Calculated properties

Q: What does HSE give for a sheet of HfPt3S3Se5 in Pm (1 layer) (remark: doubtful)?
A: The ionization energy is 5.90 eV.

Q: What does r2SCAN+rVV10 give for the (101) surface of TlInSe2 in I4/mcm (5.1 Å film)?
A: The ionization energy is 5.49 eV.